Calculated properties

With r²SCAN+rVV10, we obtain for the ligand transfer O* + Htfac → O-H* + tfac* (tfac = trifluoroacetylacetonate), which hands tfac to a top Ga atom (originally bonded to 3 O) on bare β-Ga2O3(010) (1.37 nm² cell) (remark: the surface is metastable, as it has a lower form) a length of the newly formed O-Ga bond in the product of 1.87 Å and a length of the newly formed H-O bond in the product of 0.97 Å.